Simulation summary

## rhombohedral FeCo4Ni3 in R3m
MEAM (force field) results
average volume per atom: 11.1 Å^3/atom

## rhombohedral Zr6AlO (11-20) in R-3, 4.2 Å thick
DFT (PBEsol) results
electronic DOS in a window of about ±0.2 eV centered on the Fermi energy: 1.331 states/eV per atom